formula  symmetry  functional  maximum zone-centre vibrational frequency of the computational cell [cm⁻¹]
CuNbO$_{3}$  R3c, no. 161  SevenNet-l3i5 (machine-learned potential)  743.0